First-principles data

Calculations on In2P2S2Te5Se [P1] with LDA (remark: doubtful: it includes the strain energy of another functional's geometry) yield an energy of mixing from InPSSe3 and InPSTe3 in the P1 structure of 8.584 meV/atom.

With SCAN+rVV10, we obtain for In2P2S2Te3Se3 [P1] (remark: doubtful: it includes the strain energy of another functional's geometry) an energy of mixing from InPSSe3 and InPSTe3 in the P1 structure of 11.54 meV/atom.